Simulation summary

Q: What does HSE06 give for the Hf$_\text{Zr}$-N$_\text{O}$ complex in monoclinic zirconia (P2$_{1}$/c, no. 14)?
A: The metastable transition level above valence band (+4/+3) is 1.67 eV, the metastable transition level below conduction band (+4/+3) is 3.54 eV, the metastable transition level above valence band (+3/+2) is 1.27 eV, the metastable transition level below conduction band (+3/+2) is 3.94 eV, the metastable transition level above valence band (+2/+1) is 2.20 eV and the metastable transition level below conduction band (+2/+1) is 3.01 eV.

Task: estimate the HSE06 result for Ba on Hf's site next to Ta on Hf's site in monoclinic HfO2 (P21/c) (remark: the host may rearrange around Ba_Hf–Ta_Hf(+1)).
Answer: metastable transition level above valence band (+1/0) 1.44 eV and metastable transition level below conduction band (+1/0) 4.24 eV

Q: What does r2SCAN give for the Mg$_\text{Hf}$-Ti$_\text{Hf}$ complex in monoclinic ordered Hf$_{0.5}$Zr$_{0.5}$O$_{2}$ (Pc, no. 7) (alloy in an ordered configuration)?
A: The metastable transition level above valence band (0/-1) is 0.26 eV and the metastable transition level above valence band (-1/-2) is 0.37 eV.